DFT results

Formula, Space group, Functional, Result
Ti2Pt2SnSi, Pm, r²SCAN, DOS effective mass m_d* of the conduction band 1.4 m_e; N_c at room temperature 4.4e+19 cm^-3; gap to the next-higher conduction band 0.00 eV; valence-band hole effective mass 1.4 m_e; hole DOS mass m_dh 3.3 m_e; effective valence band density of states (300 K) 1.5e+20 cm^-3
C₁₂H₁₇PS₃, "P2₁, No. 4", r²SCAN+rVV10, DOS effective mass m_d* of the conduction band 3.7 m_e; N_c at room temperature 1.8e+20 cm^-3; gap to the next-higher conduction band 0.29 eV; valence-band hole effective mass 19 m_e; hole DOS mass m_dh 16 m_e; effective valence band density of states (300 K) 1.6e+21 cm^-3
KLiThBr₆, "P3̄1c, No. 163", r²SCAN+rVV10, DOS effective mass m_d* of the conduction band 37 m_e; N_c at room temperature 5.7e+21 cm^-3; gap to the next-higher conduction band 0.00 eV; valence-band hole effective mass 10 m_e; hole DOS mass m_dh 20 m_e; effective valence band density of states (300 K) 2.2e+21 cm^-3
Y3NiAlS7, P63, r²SCAN, DOS effective mass m_d* of the conduction band 7.0 m_e; N_c at room temperature 4.7e+20 cm^-3; energy of the next same-spin conduction band above the lowest conduction band 0.00 eV; valence-band hole effective mass 2.6 m_e; hole DOS mass m_dh 6.5 m_e; effective valence band density of states (300 K) 4.2e+20 cm^-3
V₃O₂F₆, "P1̄, No. 2", r²SCAN+U, DOS effective mass m_d* of the conduction band 8.0 m_e; N_c at room temperature 5.7e+20 cm^-3; energy of the next same-spin conduction band above the lowest conduction band 0.19 eV; valence-band hole effective mass 14 m_e; hole DOS mass m_dh 8.9 m_e; effective valence band density of states (300 K) 6.7e+20 cm^-3
MgCoSiO₄ olivine, -, r²SCAN+U, DOS effective mass m_d* of the conduction band 17 m_e; N_c at room temperature 1.7e+21 cm^-3; energy of the next same-spin conduction band above the lowest conduction band 0.00 eV; valence-band hole effective mass 3.3 m_e; hole DOS mass m_dh 4.1 m_e; effective valence band density of states (300 K) 2.1e+20 cm^-3
SrTeS₂, "C2/c, No. 15", r²SCAN+rVV10, DOS effective mass m_d* of the conduction band 0.61 m_e; N_c at room temperature 1.2e+19 cm^-3; gap to the next-higher conduction band 0.09 eV; valence-band hole effective mass 1.1 m_e; hole DOS mass m_dh 4.6 m_e; effective valence band density of states (300 K) 2.4e+20 cm^-3
SnNb₂O₆, "R3m, No. 160", r²SCAN, DOS effective mass m_d* of the conduction band 15 m_e; N_c at room temperature 1.5e+21 cm^-3; gap to the next-higher conduction band 0.38 eV; valence-band hole effective mass 3.4 m_e; hole DOS mass m_dh 12 m_e; effective valence band density of states (300 K) 1.1e+21 cm^-3
Li₂Cu₄S₃, "C2/m, No. 12", r²SCAN, DOS effective mass m_d* of the conduction band 2.1 m_e; N_c at room temperature 7.9e+19 cm^-3; gap to the next-higher conduction band 1.32 eV; valence-band hole effective mass 0.49 m_e; hole DOS mass m_dh 0.82 m_e; effective valence band density of states (300 K) 1.9e+19 cm^-3
TiBr₂, "P6₃mc, No. 186", r²SCAN+U+rVV10, DOS effective mass m_d* of the conduction band 3.7 m_e; N_c at room temperature 1.8e+20 cm^-3; energy of the next same-spin conduction band above the lowest conduction band 0.00 eV; valence-band hole effective mass 7.4 m_e; hole DOS mass m_dh 18 m_e; effective valence band density of states (300 K) 2e+21 cm^-3
FrAgF₃, "I4/mcm, No. 140", r²SCAN, DOS effective mass m_d* of the conduction band 4.0 m_e; N_c at room temperature 2e+20 cm^-3; energy of the next same-spin conduction band above the lowest conduction band 0.01 eV; valence-band hole effective mass 1.4 m_e; hole DOS mass m_dh 1.9 m_e; effective valence band density of states (300 K) 6.7e+19 cm^-3
LiCr₂VO₆, "R3, No. 146", r²SCAN+U, DOS effective mass m_d* of the conduction band 14 m_e; N_c at room temperature 1.3e+21 cm^-3; energy of the next same-spin conduction band above the lowest conduction band 0.00 eV; separation between E_c↑ and E_c↓ 0.28 eV; valence-band hole effective mass 3.7 m_e; hole DOS mass m_dh 3.6 m_e
MgCdSe₂, "I4̄2d, No. 122", r²SCAN+rVV10, DOS effective mass m_d* of the conduction band 0.18 m_e; N_c at room temperature 1.9e+18 cm^-3; gap to the next-higher conduction band 1.44 eV; valence-band hole effective mass 1.0 m_e; hole DOS mass m_dh 2.4 m_e; effective valence band density of states (300 K) 9.1e+19 cm^-3
Ca₂CdAsP, "Cmc2₁, No. 36", r²SCAN+rVV10, DOS effective mass m_d* of the conduction band 0.60 m_e; N_c at room temperature 1.2e+19 cm^-3; gap to the next-higher conduction band 0.00 eV; valence-band hole effective mass 0.51 m_e; hole DOS mass m_dh 0.65 m_e; effective valence band density of states (300 K) 1.3e+19 cm^-3
Rb₂Al₂Si₃O₁₀, "Fdd2, No. 43", r²SCAN, DOS effective mass m_d* of the conduction band 0.48 m_e; N_c at room temperature 8.3e+18 cm^-3; gap to the next-higher conduction band 1.69 eV; valence-band hole effective mass 4.3 m_e; hole DOS mass m_dh 4.2 m_e; effective valence band density of states (300 K) 2.1e+20 cm^-3
C₁₄H₁₄BrNO₄, "P2₁, No. 4", r²SCAN+rVV10, DOS effective mass m_d* of the conduction band 12 m_e; N_c at room temperature 1.1e+21 cm^-3; gap to the next-higher conduction band 0.00 eV; hole DOS mass m_dh 22 m_e; effective valence band density of states (300 K) 2.6e+21 cm^-3; splitting of the top two valence bands 0.00 eV
NaBaYBr6, P-31c, r²SCAN+rVV10, DOS effective mass m_d* of the conduction band 6.1 m_e; N_c at room temperature 3.7e+20 cm^-3; gap to the next-higher conduction band 0.00 eV; valence-band hole effective mass 4.4 m_e; hole DOS mass m_dh 9.8 m_e; effective valence band density of states (300 K) 7.6e+20 cm^-3
Cs2Cd2Te2S, C2/m, r²SCAN+rVV10, DOS effective mass m_d* of the conduction band 0.99 m_e; N_c at room temperature 2.5e+19 cm^-3; gap to the next-higher conduction band 0.61 eV; valence-band hole effective mass 0.88 m_e; hole DOS mass m_dh 1.3 m_e; effective valence band density of states (300 K) 3.7e+19 cm^-3
MgMnV₅O₁₂, "P1, No. 1", r²SCAN+U, DOS effective mass m_d* of the conduction band 4.8 m_e; N_c at room temperature 2.6e+20 cm^-3; energy of the next same-spin conduction band above the lowest conduction band 0.08 eV; separation between E_c↑ and E_c↓ 0.48 eV; valence-band hole effective mass 7.3 m_e; hole DOS mass m_dh 5.0 m_e
MgGaBO₄, "Cmcm, No. 63", r²SCAN, DOS effective mass m_d* of the conduction band 0.42 m_e; N_c at room temperature 6.7e+18 cm^-3; gap to the next-higher conduction band 1.86 eV; valence-band hole effective mass 2.0 m_e; hole DOS mass m_dh 2.9 m_e; effective valence band density of states (300 K) 1.2e+20 cm^-3
C₃H₅KN₂O₅, "Pnnm, No. 58", r²SCAN+rVV10, DOS effective mass m_d* of the conduction band 8.5 m_e; N_c at room temperature 6.2e+20 cm^-3; gap to the next-higher conduction band 0.00 eV; valence-band hole effective mass 2.7 m_e; hole DOS mass m_dh 7.7 m_e; effective valence band density of states (300 K) 5.4e+20 cm^-3
RbKCu₂F₈, "I4̄, No. 82", r²SCAN, DOS effective mass m_d* of the conduction band 7.2 m_e; N_c at room temperature 4.8e+20 cm^-3; gap to the next-higher conduction band 0.00 eV; valence-band hole effective mass 48 m_e; hole DOS mass m_dh 41 m_e; effective valence band density of states (300 K) 6.5e+21 cm^-3
C₁₇H₁₄O₂, "Cc, No. 9", r²SCAN+rVV10, DOS effective mass m_d* of the conduction band 6.0 m_e; N_c at room temperature 3.7e+20 cm^-3; gap to the next-higher conduction band 0.04 eV; valence-band hole effective mass 6.3 m_e; hole DOS mass m_dh 6.9 m_e; effective valence band density of states (300 K) 4.6e+20 cm^-3
Li₅Ni₄FeO₁₀, "C2/m, No. 12", r²SCAN+U, DOS effective mass m_d* of the conduction band 1.6 m_e; N_c at room temperature 5e+19 cm^-3; energy of the next same-spin conduction band above the lowest conduction band 0.06 eV; separation between E_c↑ and E_c↓ 0.91 eV; valence-band hole effective mass 1.5 m_e; hole DOS mass m_dh 1.7 m_e
Ag2ScGaS4, I-4, r²SCAN, DOS effective mass m_d* of the conduction band 1.1 m_e; N_c at room temperature 2.8e+19 cm^-3; gap to the next-higher conduction band 0.60 eV; valence-band hole effective mass 3.3 m_e; hole DOS mass m_dh 6.7 m_e; effective valence band density of states (300 K) 4.3e+20 cm^-3
Rb₂ReOCl₅, "I4mm, No. 107", r²SCAN+rVV10, DOS effective mass m_d* of the conduction band 7.8 m_e; N_c at room temperature 5.4e+20 cm^-3; gap to the next-higher conduction band 0.00 eV; valence-band hole effective mass 2.5 m_e; hole DOS mass m_dh 5.9 m_e; effective valence band density of states (300 K) 3.6e+20 cm^-3
SrGaTaO₅, "C2/c, No. 15", r²SCAN, DOS effective mass m_d* of the conduction band 0.84 m_e; N_c at room temperature 1.9e+19 cm^-3; gap to the next-higher conduction band 0.30 eV; valence-band hole effective mass 3.1 m_e; hole DOS mass m_dh 5.5 m_e; effective valence band density of states (300 K) 3.2e+20 cm^-3
CoF₃, "C2/m, No. 12", r²SCAN+U+rVV10, DOS effective mass m_d* of the conduction band 37 m_e; N_c at room temperature 5.7e+21 cm^-3; energy of the next same-spin conduction band above the lowest conduction band 0.04 eV; valence-band hole effective mass 16 m_e; intralayer hole effective mass 17 m_e; hole DOS mass m_dh 21 m_e
BaLa₂F₈, "P4/mmm, No. 123", r²SCAN, DOS effective mass m_d* of the conduction band 5.3 m_e; N_c at room temperature 3e+20 cm^-3; gap to the next-higher conduction band 0.03 eV; valence-band hole effective mass 4.1 m_e; hole DOS mass m_dh 5.4 m_e; effective valence band density of states (300 K) 3.1e+20 cm^-3
Pa2MgSb2N2, C2/m, r²SCAN, DOS effective mass m_d* of the conduction band 5.6 m_e; N_c at room temperature 3.3e+20 cm^-3; gap to the next-higher conduction band 0.08 eV; valence-band hole effective mass 0.59 m_e; hole DOS mass m_dh 0.99 m_e; effective valence band density of states (300 K) 2.5e+19 cm^-3
C₁₈H₁₈N₈NiO₂, "P1̄, No. 2", r²SCAN+rVV10, DOS effective mass m_d* of the conduction band 8.0 m_e; N_c at room temperature 5.6e+20 cm^-3; energy of the next same-spin conduction band above the lowest conduction band 0.00 eV; separation between E_c↑ and E_c↓ 0.02 eV; valence-band hole effective mass 22 m_e; hole DOS mass m_dh 8.4 m_e
Ag₂SO₄, "I4̄2m, No. 121", r²SCAN, DOS effective mass m_d* of the conduction band 0.50 m_e; N_c at room temperature 8.9e+18 cm^-3; gap to the next-higher conduction band 4.45 eV; valence-band hole effective mass 1.1 m_e; hole DOS mass m_dh 1.2 m_e; effective valence band density of states (300 K) 3.2e+19 cm^-3